First-principles data

r2SCAN+SOC predicts that neutral antisite platinum on the gallium sublattice (5-fold site) in Y$_2$PtCu$_4$Ga$_3$ [P-4m2] (30-atom cell) has a DOS near E$_F$ (about ±0.4 eV) of 0.488 states/eV per atom.
r2SCAN+rVV10 predicts that Nb9Pd25Ge2 [Immm] (middle pair) has a DOS near E$_F$ (about ±0.4 eV) of 0.483 states/eV per atom and a pair association energy (negative favors association) of 0.084 eV.
OFR2 predicts that NbFeCo$_4$ [F-43m] has a DOS near E$_F$ (about ±0.4 eV) of 1.209 states/eV per atom, a spin polarization near E$_F$ of -57.70 % and a largest single-site spin moment (m$_{max}$) of 2.688 μ_B.
r2SCAN gives Zn substituting for Co (site 9 of 11) in Co11Pd3 [P3m1] (3.03% Zn) a DOS near E$_F$ (about ±0.4 eV) of 0.724 states/eV per atom, a spin polarization near E$_F$ of -62.87 %, a net magnetic moment of the simulation cell (spin only) of 60.11 μ_B and a largest single-site spin moment (m$_{max}$) of 1.933 μ_B.
r2SCAN predicts that neutral antisite zinc on the titanium sublattice in Ti$_3$Ir$_2$Zn$_3$ [P-62m] (24-atom cell) has a DOS near E$_F$ (about ±0.4 eV) of 0.567 states/eV per atom.
r2SCAN gives a neutral Mn vacancy in MnAu2 [Pnma] (24-atom cell) a DOS near E$_F$ (about ±0.4 eV) of 0.380 states/eV per atom, a spin polarization near E$_F$ of -3.04 %, a net magnetic moment of the simulation cell (spin only) of 4.431 μ_B and a largest single-site spin moment (m$_{max}$) of 4.408 μ_B.
PBEsol predicts that a neutral hafnium vacancy in Hf$_2$TaGe$_6$ [C222] (36-atom cell) has a DOS near E$_F$ (about ±0.4 eV) of 0.342 states/eV per atom.
HSE12 predicts that Pd$_8$Zn$_2$As [Immm] has a DOS near E$_F$ (about ±0.4 eV) of 0.229 states/eV per atom.
LDA gives neutral oxygen in an interstitial position in BaCuGa$_3$ [I4mm] (25-atom cell) a DOS near E$_F$ (about ±0.4 eV) of 0.420 states/eV per atom.
r2SCAN predicts that a neutral niobium vacancy (site 1 of 5) in Nb$_{14}$ZnSn [P4/mmm] (32-atom cell) has a DOS near E$_F$ (about ±0.4 eV) of 0.986 states/eV per atom.
HSE06 gives a phosphorus dopant on a tellurium site in Cu$_2$ZnSnSe$_3$Te [Cm] (1 in 4) a DOS near E$_F$ (about ±0.4 eV) of 0.216 states/eV per atom.
LDA predicts that a nickel dopant on a platinum site (13-fold site) in Mg$_5$Pt$_6$Al [Immm] (1 in 12) has a DOS near E$_F$ (about ±0.4 eV) of 0.249 states/eV per atom.
optB88-vdW gives a neutral copper vacancy (site 3 of 3) in AuCu$_6$Sn$_5$ [P-6m2] (36-atom cell) a DOS near E$_F$ (about ±0.4 eV) of 0.364 states/eV per atom.
r2SCAN gives a neutral germanium vacancy in Sr$_5$Ge$_2$Si [I4/mcm] (32-atom cell) a DOS near E$_F$ (about ±0.4 eV) of 0.342 states/eV per atom.
PBEsol gives Ge substituting for Ti (6-fold site) in TiO [P-62m] (1 in 18) a DOS near E$_F$ (about ±0.4 eV) of 0.189 states/eV per atom.
r2SCAN gives a tin dopant on a titanium site (site 2 of 4) in ZrTiN$_2$ [P4mm] (25% Sn) a DOS near E$_F$ (about ±0.4 eV) of 0.377 states/eV per atom.